DFT results

ωB97M-V//ωB97X-D3(BJ) gives Sb(N(CH3)2)3 + O → Sb(CH3NCH2)(N(CH3)2)2 + OH (gas-phase abstraction) (remark: this method missed its lab check on activation energies; the saddle lies below the separated products) an enthalpic barrier at 298 K from infinitely separated reactants along the triplet reaction path of -115.4 kJ/mol.

r²SCAN+rVV10 gives the band of the Hf-Cl stretch of Cl bonded to Hf (one mode per cell) at the reacting site after the step Zn-O-H* + HfCl4 → Zn-O-HfCl3* + HCl (earlier: ZnMe2 binds at O-H and loses Me as CH4, then H2O replaces the grafted group's Me with OH, releasing CH4) on Q³ α-cristobalite SiO2(101) surface (4.9 SiOH nm⁻²) (lateral cell size 1.6 nm²) (remark: not checked against measurements; the product may have lower forms; less sure, as it couples to atoms that were held) an infrared band strength per cell for out-of-plane polarisation of 1.6 km/mol.

TASK gives a C vacancy near the interface of SiO2 on 4H-SiC(1-100) (5.6 Å into the 4H-SiC from interface 2, at a site bonded to 4 Si) (remark: one site in one model; the same calculation in HSE06 missed its lab check) an effective correlation energy U_eff at charge state +1 of 0.10 eV, an effective correlation energy U_eff at charge state 0 of 1.02 eV and an effective correlation energy U_eff at charge state -1 of -0.13 eV.

r²SCAN+rVV10 gives Al:Hf0.5Zr0.5O2 in the antipolar Pbca phase, 12.5 cation% Al, with compensating V_O on 3.12% of O sites (εxx = εyy = -2% referred to the polar phase's (001) plane, this phase's own lowest-energy orientation, one SQS realization, Hf14Zr14Al4O62) an effective coordination number (ECN) of O of 3.3 and an average length of bonds to O of 2.097 angstrom.